First-principles data

At the transition-state theory on r2SCAN+rVV10 (no better than guessing on published processes) level, the initial uptake of tetrakis(dimethylamido)hafnium after the inhibitor (dimethylamino)trimethylsilane (100 Pa; a full layer wherever it stays) on bare W(110) versus 4H-SiC(0001), with one OH on each top Si atom (precursor supplied at 10 Pa) (remark: this method missed its lab check on sticking probabilities; first steps on ideal surfaces, not a film's selectivity; this approach missed its lab check on selectivity; uptake on W(110) may be too high; uptake on hydroxylated SiC may be too high) shows a decades of uptake selectivity, W(110) over hydroxylated SiC, at 150 °C of -11.6, a decades of uptake selectivity, W(110) over hydroxylated SiC, at 250 °C of -11.0 and a decades of uptake selectivity, W(110) over hydroxylated SiC, at 350 °C of -9.3.